Compound, Space group, Functional, Result
La3NiWO6S3, P63/m, r2SCAN meta-GGA, mean Bader charge (La) 2.14 e; mean Bader charge (Ni) 0.80 e; mean Bader charge (W) 3.05 e; mean Bader charge (O) -1.24 e; mean Bader charge (S) -0.94 e
C32H40Cl4N2Pd, P-1, r²SCAN+rVV10, mean Bader charge (N) -1.00 e; mean Bader charge (H) 0.07 e; mean Bader charge (Pd) 0.63 e; mean Bader charge (C) 0.02 e; mean Bader charge (Cl) -0.57 e
AlAu4AgMg2, #166, r2SCAN meta-GGA, mean Bader charge (Mg) 1.64 e; mean Bader charge (Ag) -0.01 e; mean Bader charge (Au) -1.27 e; mean Bader charge (Al) 1.82 e
CrP4O12, #15, r²SCAN+U, mean Bader charge (Cr) 2.15 e; mean Bader charge (P) 3.87 e; mean Bader charge (O) -1.47 e